[r2SCAN+SOC] Cs2IrAgH6 (space group P-3m1, #164): spin splitting of the valence band = 0.00 meV, spin-splitting parameter α of the valence band = 0.00 eV Å, conduction-electron spin splitting = 0.00 meV, conduction band spin splitting parameter αc = 0.00 eV Å
[r2SCAN+SOC] In(SH)Se (space group Cmc21, #36): spin splitting of the valence band = 0.00 meV, conduction-electron spin splitting = 0.00 meV, conduction band spin splitting parameter αc = 0.21 eV Å
[r2SCAN+SOC] ordered Ba0.5Sr0.5ZnF4 (space group I-4, #82): spin splitting of the valence band = 0.00 meV, conduction-electron spin splitting = 0.00 meV
[r2SCAN+SOC] NaSnBrCl2 (space group P21/m, #11): spin splitting of the valence band = 0.00 meV, spin-splitting parameter α of the valence band = 0.00 eV Å, conduction-electron spin splitting = 0.00 meV, conduction band spin splitting parameter αc = 0.00 eV Å
[r2SCAN+SOC] C4H14F6N8S2Si (space group P-1, #2): spin splitting of the valence band = 0.00 meV, spin-splitting parameter α of the valence band = 0.00 eV Å, conduction-electron spin splitting = 0.00 meV, conduction band spin splitting parameter αc = 0.00 eV Å
[r2SCAN+SOC] AuAlSe2 (space group I-42m, #121): spin splitting of the valence band = 110 meV, conduction-electron spin splitting = 170 meV, conduction band spin splitting parameter αc = 0.83 eV Å
[r2SCAN+SOC] Ca2ZrSe4 (space group Pbam, #55): spin splitting of the valence band = 0.00 meV, spin-splitting parameter α of the valence band = 0.00 eV Å, conduction-electron spin splitting = 0.00 meV, conduction band spin splitting parameter αc = 0.00 eV Å
[r2SCAN+SOC] Ba2AuO2Br (space group R-3m): spin splitting of the valence band = 0.00 meV, spin-splitting parameter α of the valence band = 0.00 eV Å, conduction-electron spin splitting = 0.00 meV, conduction band spin splitting parameter αc = 0.00 eV Å
[r2SCAN+SOC] Rb3AgS2 (space group R-3c, #167): spin splitting of the valence band = 0.00 meV, spin-splitting parameter α of the valence band = 0.00 eV Å, conduction-electron spin splitting = 0.00 meV, conduction band spin splitting parameter αc = 0.00 eV Å
[r2SCAN+SOC] YNbRh2Bi2 (space group Pmn21, #31): spin splitting of the valence band = 14 meV, spin-splitting parameter α of the valence band = 0.49 eV Å, conduction-electron spin splitting = 67 meV, conduction band spin splitting parameter αc = 0.69 eV Å
[r2SCAN+SOC] TiGe2O6 (space group C2/c, #15): spin splitting of the valence band = 0.00 meV, spin-splitting parameter α of the valence band = 0.00 eV Å, conduction-electron spin splitting = 0.00 meV, conduction band spin splitting parameter αc = 0.00 eV Å
[r2SCAN+SOC] C7H16N2O4S (space group P-1, #2): spin splitting of the valence band = 0.00 meV, spin-splitting parameter α of the valence band = 0.00 eV Å, conduction-electron spin splitting = 0.00 meV, conduction band spin splitting parameter αc = 0.00 eV Å
[r2SCAN+SOC] Ba3ZnSb2O9 (space group P-3m1): spin splitting of the valence band = 0.00 meV, spin-splitting parameter α of the valence band = 0.00 eV Å, conduction-electron spin splitting = 0.00 meV, conduction band spin splitting parameter αc = 0.00 eV Å
[r2SCAN+SOC] Na3Cd3ReO8 (space group R-3m, #166): spin splitting of the valence band = 0.00 meV, spin-splitting parameter α of the valence band = 0.00 eV Å, conduction-electron spin splitting = 0.00 meV, conduction band spin splitting parameter αc = 0.00 eV Å
[r2SCAN+SOC] Pt3V2Se8 (space group Pbam, #55): spin splitting of the valence band = 0.00 meV, spin-splitting parameter α of the valence band = 0.00 eV Å, conduction-electron spin splitting = 0.00 meV, conduction band spin splitting parameter αc = 0.00 eV Å
[r2SCAN+SOC] C16H16N2 (space group P21/c, #14): spin splitting of the valence band = 0.00 meV, spin-splitting parameter α of the valence band = 0.00 eV Å, conduction-electron spin splitting = 0.00 meV, conduction band spin splitting parameter αc = 0.00 eV Å
[r2SCAN+SOC] La2AsN (space group P2/c): spin splitting of the valence band = 0.00 meV, spin-splitting parameter α of the valence band = 0.00 eV Å, conduction-electron spin splitting = 0.00 meV, conduction band spin splitting parameter αc = 0.00 eV Å
[r2SCAN+SOC] Ca11Si9As16 (space group P1): spin splitting of the valence band = 33 meV, conduction-electron spin splitting = 9 meV
[r2SCAN+SOC] (NH4)2B12H12 (space group Fm-3, #202): spin splitting of the valence band = 0.00 meV, spin-splitting parameter α of the valence band = 0.00 eV Å, conduction-electron spin splitting = 0.00 meV, conduction band spin splitting parameter αc = 0.00 eV Å
[r2SCAN+SOC] SrGeN2 (space group Pbca, #61): spin splitting of the valence band = 0.00 meV, spin-splitting parameter α of the valence band = 0.00 eV Å, conduction-electron spin splitting = 0.00 meV, conduction band spin splitting parameter αc = 0.00 eV Å
[r2SCAN+SOC] Nb2NiRuSn2 (space group I-42d, #122): spin splitting of the valence band = 0.00 meV, spin-splitting parameter α of the valence band = 0.09 eV Å, conduction-electron spin splitting = 0.00 meV
[r2SCAN+SOC] AsS2 (space group P-1, #2): spin splitting of the valence band = 0.00 meV, spin-splitting parameter α of the valence band = 0.00 eV Å, conduction-electron spin splitting = 0.00 meV, conduction band spin splitting parameter αc = 0.00 eV Å
[r2SCAN+SOC] Rb2AuHCl6 (space group I4/mmm, #139): spin splitting of the valence band = 0.00 meV, spin-splitting parameter α of the valence band = 0.00 eV Å, conduction-electron spin splitting = 0.00 meV, conduction band spin splitting parameter αc = 0.00 eV Å
[r2SCAN+SOC] Y12SnSi4S28 (space group P1, #1): spin splitting of the valence band = 7 meV, conduction-electron spin splitting = 0.00 meV
[r2SCAN+SOC] CsTlBr4 (space group P212121): spin splitting of the valence band = 13 meV, spin-splitting parameter α of the valence band = 0.11 eV Å, conduction-electron spin splitting = 0.00 meV
[r2SCAN+SOC] Tl2Se5 (space group C2/m, #12): spin splitting of the valence band = 0.00 meV, spin-splitting parameter α of the valence band = 0.00 eV Å, conduction-electron spin splitting = 0.00 meV, conduction band spin splitting parameter αc = 0.00 eV Å
[r2SCAN+SOC] ordered InSe0.75S0.25 (space group P63mc, #186): spin splitting of the valence band = 5 meV, spin-splitting parameter α of the valence band = 0.11 eV Å, conduction-electron spin splitting = 0.00 meV, conduction band spin splitting parameter αc = 0.18 eV Å
[r2SCAN+SOC] ordered Cs1.5Rb0.5ZnGe (space group Pm, #6): spin splitting of the valence band = 0.00 meV, spin-splitting parameter α of the valence band = 0.05 eV Å, conduction-electron spin splitting = 0.00 meV
[r2SCAN+SOC] ernstburkeite (C2H30MgO18S2): spin splitting of the valence band = 0.00 meV, spin-splitting parameter α of the valence band = 0.00 eV Å, conduction-electron spin splitting = 0.00 meV, conduction band spin splitting parameter αc = 0.00 eV Å
[r2SCAN+SOC] Sb4O5Cl2 (space group P21/c, #14): spin splitting of the valence band = 0.00 meV, spin-splitting parameter α of the valence band = 0.00 eV Å, conduction-electron spin splitting = 0.00 meV, conduction band spin splitting parameter αc = 0.00 eV Å
[r2SCAN+SOC] RbZnIBr2 (space group P21/m, #11): spin splitting of the valence band = 0.00 meV, spin-splitting parameter α of the valence band = 0.00 eV Å, conduction-electron spin splitting = 0.00 meV, conduction band spin splitting parameter αc = 0.00 eV Å
[r2SCAN+SOC] SrGaPO (space group P63mc, #186): spin splitting of the valence band = 0.00 meV, conduction-electron spin splitting = 0.00 meV